- antifluorite K2Po: PBEsol shear modulus (Hill average) 6.01 GPa, Young's modulus (Hill average) 15.55 GPa, elastic constant C11 21.08 GPa, elastic constant C12 8.30 GPa, elastic constant C44 5.77 GPa
- GaAs, phosphorus on the gallium site, site fraction 1/16: DSH (remark: doubtful) theoretical widest gap near the Fermi level 0.664 eV [expt.: undoped GaAs (sphalerite, F-43m): band gap = 1.43 eV (at Γ)]
- GaBiO4 in Cmmm, (010) surface plane, 10.1 Å thick: r2SCAN mean distance to the nearest neighbour 1.999 Å, distance between the film's outermost nuclei 9.501 Å, shortest distance between two atoms 1.902 Å
- Y2Co2Ga in Cmmm: PBEsol longitudinal speed of sound in a polycrystal 4.661 km/s, transverse speed of sound in a polycrystal 2.466 km/s, elastic Debye temperature 311.5 K